First-principles data

Task: estimate the harmonic transition-state theory on optB88-vdW//rev-vdW-DF2 result for the reaction Ir(Me-amd)(CO)2* → Ir(CO)2* + Me-amd* on Ir(111) precovered with 7.4 O per nm² (1.61 nm² cell, Me-amd: N,N'-dimethylacetamidinate) (remark: the same calculation in rev-vdW-DF2 missed its lab check on clean surfaces' barriers; DFT didn't follow the whole path; may be too fast, as any rise to the separated fragments isn't counted).
Answer: log₁₀ of the forward rate constant kf (s⁻¹) at 200 °C 4.1, log₁₀ of the forward rate constant kf (s⁻¹) at 300 °C 5.8, log₁₀ of the forward rate constant kf (s⁻¹) at 400 °C 7.1 and log10 of the reactive sticking probability at 300 °C, assuming no blocking by the layer 0.0